r²SCAN+U predicts that Li₄Mo₅O₁₀ [P-1, #2] (remark: the magnetic order is undecided) has a largest atomic magnetic moment of 1.64 Bohr magnetons, a magnetisation μ0M of 0.11 T and a FM stabilisation energy against the most favourable competing order of -182 meV per magnetic atom.
r²SCAN+D4 predicts that lutetium hydroxide [R3c, #161] has a volume of 10.1 A^3/atom.
DFT (PBE) predicts that Cs6PtI2 [Fm-3m] has a formation enthalpy of -0.61 eV/atom.
hybrid DFT (HSE06) predicts that LaAuTe [Pnma, #62] has a calculated energy gap of 0.19 eV.
DFT (r2SCAN) gives double perovskite Ba₂TmNbO₆ a mass density of 7.09 g cm⁻³ and a ΔE vs. competing phases of -82 meV atom⁻¹.
hybrid DFT (HSE06) gives AcAlCl₆ [R3, #146] a calculated energy gap of 6.30 eV.
DFT (r2SCAN) gives CsCdAlSe₃ [C222₁, #20] a mass density of 4.22 g cm⁻³ and a ΔE vs. competing phases of 40 meV atom⁻¹.
r²SCAN+U predicts that MoP₂O₇ [P2₁, #4] has a mass density of 3.25 g cm⁻³ and a ΔE vs. competing phases of -13 meV atom⁻¹.
DFT (r2SCAN) gives Ag2PdCl6 [P-31m] (gap: own, wavelength: 1100, thickness: 500) a calculated offset of the absorption edge above Eg of 0.32 eV, a calculated EP at the smallest direct gap of 0.26 eV, a polarization anisotropy of the absorption onset of 0.06 eV, an α(1100 nm) of 38.89 per μm, a photovoltaic efficiency limit for an absorber thickness of 500 nm of 7.8 % and a real refractive index (1100 nm) of 5.04.
r²SCAN+U predicts that melilite Sr₂CoSi₂O₇ (species: O2) has an O₂ release energy of 5.34 eV per molecule and a mass of O₂ liberated in step 1 per unit mass of starting material of 4.0 %.
hybrid DFT (HSE06) gives CaHg₆F₈ [R-3m, #166] a calculated energy gap of 2.28 eV.
r²SCAN+rVV10 predicts that LuAsTe [P4/nmm] has a mass density of 8.79 g cm⁻³, a ΔE vs. competing phases of 32 meV atom⁻¹, a crystal binding energy relative to isolated atoms of 4.58 eV/atom and a density of states at the Fermi energy of 0.33 per eV per atom.
DFT (PBE) gives europium ditelluride [Pnma, #62] a largest atomic magnetic moment of 6.78 Bohr magnetons, a magnetisation μ0M of 0.00 T and a FM stabilisation energy against the most favourable competing order of -6 meV per magnetic atom.
DFT (r2SCAN) gives AgBi2 [I4/mcm] a bulk modulus of 65 GPa.
hybrid DFT (HSE06) predicts that Co₂In₂Cr₇S₁₆ [R3m, #160] has a mass density of 3.95 g cm⁻³.
DFT-LDA gives ScNbN₂ [P6₃/mmc, #194] a volume of 10.4 A^3/atom.